Computed values

When a 2D slab of boron nitride (#187) (3L) is calculated with DFT-LDA, the cleavage energy is 0.16 J/m². We ran SevenNet-l3i5+D3(BJ) (machine-learned potential) on a 2D slab of W4SSe7 (#8) (2L) and found that its cleavage energy is 0.59 J/m². We ran r2SCAN+D3(BJ)-ATM on a sheet of MoReS4 (Pm) (1 layer) and found that its cleavage energy is 0.34 J/m². We ran PBE+D3(BJ) on a sheet of WReSe4 (Cm) (2 layers) and found that its cleavage energy is 0.61 J/m². When a 2D slab of Sn2S3Se (#6) (2L) is calculated with PBE+D3(BJ), the cleavage energy is 0.34 J/m². We ran PBE+D3(BJ) on a 2D slab of tetradymite-type Sb2SeTe2 (#166) (2L) and found that its cleavage energy is 0.45 J/m². When a 2D slab of Hf3TaSe8 (#12) (1L nanosheet) is calculated with PBE+D3(BJ), the cleavage energy is 0.47 J/m². We ran rev-vdW-DF2 on a sheet of SnGeS2 (Pmc21) (4 layers) and found that its cleavage energy is 0.58 J/m². When a 2D slab of TaNbMo2O11 (#160) (2L) is calculated with PBE+D3(BJ), the cleavage energy is 0.48 J/m². When a 2D slab of MoSeTe (#11) (5L) is calculated with PBE+D3(BJ), the cleavage energy is 0.56 J/m². When a 2D slab of titanium(III) bromide (#148) (2L) is calculated with PBE+D3(BJ), the cleavage energy is 0.27 J/m². We ran PET-OMAD-S+D3(BJ) (machine-learned potential) on a sheet of Bi2SSeTe (R3m) (1 layer) and found that its cleavage energy is 0.64 J/m². When a 2D slab of 1T-tantalum disulphide (2L) is calculated with optB88-vdW, the cleavage energy is 0.56 J/m². When a 2D slab of In2SeS (#160) (2L) is calculated with PBE+D3(BJ), the cleavage energy is 0.31 J/m². We ran PBE+D3(BJ) on a sheet of CaH2O2 (P-3m1) (4 layers) and found that its cleavage energy is 0.52 J/m². When a 2D slab of Sn5S3Se7 (#8) (2L) is calculated with PBE+D3(BJ), the cleavage energy is 0.37 J/m².